Simulation summary

α-cristobalite SiO2(101) surface with 4.9 single silanol groups per nm², band of the rock of CH3 bonded to C (mixed with the rock of CH2 bonded to C and Ru; the higher in wavenumber of 2 such; one mode per cell) at the reacting site after the step O-H* + Ru(EtCp)(dmpd) → O-Ru(dmpd)* + EtCpH (dmpd = 2,4-dimethylpentadienyl), cell area 1.6 nm² by DFT-PBEsol (remark: not checked against measurements; the product may have lower forms; rough, from few k-points) => infrared intensity (per cell, summed over both in-plane directions) 3.6 km/mol
clean Ru(0001), band of the C-H stretch of CH bonded to two C and two Ru (one mode per cell) at the reacting site before the step C5H5* → C5H4* + H* (earlier: Cp is adsorbed alone), cell area 1.0 nm² by DFT-PBEsol (remark: not checked against measurements) => infrared intensity (per cell, field normal to the surface) 0.4 km/mol
β-Si3N4(0001) with 6.0 NH2 and 6.0 NH per nm², band of the rock of CH3 bonded to C (mixed with the rock of CH3 bonded to N; one mode per cell) at the reacting site after the step N-Hf(NH2)(NEtMe)2* + NH3 → N-Hf(NH2)2(NEtMe)* + HNEtMe (earlier: Hf(NEtMe)4 binds at N-H and loses NEtMe as HNEtMe, then NH3 replaces the grafted group's NEtMe with NH2, releasing HNEtMe), 1.5 nm² cell by rev-vdW-DF2 (remark: not checked against measurements; the product may have lower forms) => infrared intensity (per cell, field normal to the surface) 0.1 km/mol
otherwise clean Si(111)-2×2 with adatoms, band of the Si-H stretch of SiH bonded to four Si (one mode per cell) at the reacting site before the step H* + H* → H2(g) (at an adatom and the nearest rest atom (Si-H and Ge-H)), cell area 1.5 nm² by DFT-PBEsol (remark: not checked against measurements) => infrared intensity (per cell, field normal to the surface) 55 km/mol
clean Mo(110), band of the symmetric N-H stretch of NH2 bonded to two Mo (one mode per cell) at the reacting site before the step NH2* → NH* + H* (earlier: NH2 is adsorbed alone), cell area 1.1 nm² by DFT-PBEsol (remark: not checked against measurements) => infrared intensity (per cell, field normal to the surface) 1.4 km/mol
a-InGaZnO4 with 6.9 surface OH sites per nm², band of the Ga-O stretch of O bonded to Ga and W (one mode per cell) at the reacting site before the step O-WF5* + H2O → O-WF4(OH)* + HF (earlier: WF6 binds at O-H and loses F as HF), cell area 1.2 nm² by rev-vdW-DF2 (remark: not checked against measurements; one small patch, and a learned potential made the glass; less sure, as it couples to atoms that were held) => infrared intensity (per cell, field normal to the surface) 12 km/mol